First-principles data

## SiH3 on beta-Si3N4 (0001) having 6.0 NH2/nm² plus 6.0 NH/nm², associative (non-dissociative) adsorption at 0.67 nm⁻²
rev-vdW-DF2//r2SCAN+rVV10 results
remark: not checked against measurements
adsorption energy (negative if bound): -0.21 eV

## amorphous InGaZnO4, Ga atom (with a share of the trapped electrons; neighbours O at 1.92, 1.94 and 1.94 Å; nearest metal Zn at 2.48 Å; 3.1 Å from the defect) at interstitial H (charge -1; as a hydroxyl; nearest metals Ga at 2.4 Å, Ga at 2.5 Å, Zn at 2.8 Å, Ga at 2.9 Å and Ga at 3.1 Å)
DFT (r2SCAN) results
remark: a learned potential made the glass; metals trap two of the electrons, and in HSE06 such forms are almost never as stable as charge +1
gain of s electrons in the atom's sphere (relative to the same atom without the defect): 0.11

## gas-phase reaction AuMe(OH2) → AuMe + H2O
a collision-limit estimate on PBE0-D3(BJ) results
remark: not checked against measurements
log10 of an upper bound on the high-pressure rate constant in s⁻¹ (200 °C): 8.8
log10 of an upper bound on the high-pressure rate constant in s⁻¹ (300 °C): 10.0
log10 of an upper bound on the high-pressure rate constant in s⁻¹ (400 °C): 10.9

## rutile ZnF2 (space group P42/mnm)
rev-vdW-DF2 results
energy of a Pbcn structure above this one: 0.002 eV/atom

## wurtzite gallium nitride, vacancy-assisted diffusion of substitutional lanthanum on gallium sites, path: the lowest for long-range travel within one plane, charge -3
DFT-PBEsol results
remark: a rival form or path lies close; not checked against measurements
migration volume (positive if pressure raises the barrier): 2.3 Å³
slope of the migration barrier with tensile biaxial strain in the (001) plane: -88 meV/%
slope of the migration barrier with tensile strain under uniaxial stress along [100] (minimum over orientations): -73 meV/%
slope of the migration barrier with tensile strain under uniaxial stress along [100] (maximum over orientations): -7 meV/%

## rock-salt tantalum carbide, oxygen–vacancy defect pair (O(C)–V(C)), ground-state configuration along the migration path
DFT (r2SCAN) results
remark: not checked against measurements
lowest principal value of the elastic dipole (positive if it expands the crystal): -2.4 eV
middle principal value of the elastic dipole (positive if it expands the crystal): -1.4 eV
highest principal value of the elastic dipole (positive if it expands the crystal): -0.8 eV

## near-interface Si dangling bond with three O neighbours in SiO2/Si(001) (model 4), distance from interface 1 into the amorphous SiO2: 3.3 Å
hybrid DFT (HSE06) results
remark: one site in one model; its depth differs with its charge; this method missed its lab check
transition level above valence band of Si (+1/0): 0.83 eV
transition level below conduction band of Si (+1/0): 0.30 eV
transition level above valence band of amorphous SiO2 (+1/0): 4.30 eV
transition level below conduction band of amorphous SiO2 (+1/0): 3.17 eV

## polar o-phase (Pca21) Hf0.5Zr0.5O2 (101) film with 8 layers of metal ions and vacuum on both sides, polar axis along c, alternating Hf and Zr planes, 1 H2O adsorbed per 37 Å² surface cell on each side
r2SCAN+rVV10 results
remark: not checked against measurements; it may have no barrier to the lower form; only metastable
spacing between cation layers 1 and 2 (counted from the polarization's positive face): 1.506 Å
spacing between cation layers 2 and 3 (counted from the polarization's positive face): 1.947 Å
spacing between cation layers 3 and 4 (counted from the polarization's positive face): 1.789 Å
spacing between cation layers 4 and 5 (counted from the polarization's positive face): 1.857 Å
spacing between cation layers 5 and 6 (counted from the polarization's positive face): 1.837 Å
spacing between cation layers 6 and 7 (counted from the polarization's positive face): 1.903 Å

## polar orthorhombic (Pca21) ZrO2 with Gd on 12.5% of the cation sites, Si on 6.25% of the cation sites and compensating vacancies on 3.12% of the O sites, stress-free, one quasi-random Zr26Gd4Si2O62 cell, single domain, axis 1 the long one and 3 along the polarization as counted from fluorite
hybrid DFT (HSE06) results
remark: not checked against measurements; the polar phase is strongly distorted; functionals disagree widely
piezoelectric constant d33: -2.7 pm/V
piezoelectric constant d33,f of a clamped film (along c): -3.85 pm/V

## *AlH2Cl → *AlHCl + *H on the Al/Rh-terminated RhAl(110) facet
rev-vdW-DF2 results
remark: this method missed its lab check; an earlier saddle may be higher
activation barrier from the adsorbed reactant: 0.01 eV
energy of the transition state relative to the gas-phase reactant: -3.12 eV

## amorphous Al2O3 sandwiched between W(110) electrodes with 6.2 additional O atoms/nm², O atom (bonded to 3 Al at 1.75 to 1.83 Å; 3.3 Å into the amorphous Al2O3 from the electrode's outer plane) in a stack
r2SCAN ΔSCF results
remark: atoms' shifts narrowly missed their lab check; one small model of the interface; the stack has a lower, rebuilt form; the oxide's binding energies are probably too high
core-level O 1s binding energy (from the Fermi level, calibrated to one measured line): 532.08 eV

## cubic aluminum (space group Fm-3m, #225), fully relaxed (111)[11-2] shear deformation
DFT-PBEsol results
remark: not checked against measurements; in r2SCAN an instability sets in before the peak
engineering shear strain at the peak stress: 19.5 %

## hexagonal La5RuPb3 (space group P63/mcm, #193), geometry optimized at the r²SCAN level
r2SCAN + Boltzmann transport with a constant relaxation time results
remark: this method missed its lab check on Hall coefficients for a constant mean free path; the mean Hall coefficient's sign depends on the scattering that is assumed; so anisotropic that a polycrystal's value can lie far from the mean
ordinary weak-field Hall coefficient at 295 K (negative if electron-like) (field along a): -4.32 ×10⁻¹⁰ m³/C
ordinary weak-field Hall coefficient at 295 K (negative if electron-like) (field along c): -0.894 ×10⁻¹⁰ m³/C
ordinary weak-field Hall coefficient at 295 K (negative if electron-like) (averaged over directions): -3.18 ×10⁻¹⁰ m³/C

## NbF5 + SiH4 → Nb(SiH3)F4 + HF (silylation, gas phase)
PW6B95-D3(BJ)//ωB97X-D3(BJ) results
remark: not checked against measurements
activation enthalpy at 298 K (from separated reactants, singlet path): 164.6 kJ/mol

## bare W(110), reaction HfCp(NMe2)3 → C11H22HfN3* + H* (by C-H scission; HfCp(NMe2)3 = (cyclopentadienyl)tris(dimethylamido)hafnium) at a full inhibitor layer of 2,2,6,6-tetramethyl-3,5-heptanedione (enol) (bound by Hthd → C11H19O2* + ½ H2; 1.3 per nm²), 1.48 nm² cell
optB88-vdW//r2SCAN+rVV10 results
remark: not checked against measurements
transition-state energy (relative to the separated reactants): 0.18 eV
activation barrier (from the adsorbed state): 1.11 eV
shift of the transition-state energy by the inhibitor (inhibited less uninhibited surface, each at its best site): 2.70 eV

## gas-phase DI process e⁻ + W(CO)3(NH3) → 2e⁻ + W(CO)2(NH3)⁺ + CO
r2SCAN-D4//ωB97X-D3(BJ) results
remark: not checked against measurements
thermochemical threshold energy at 0 K: 9.76 eV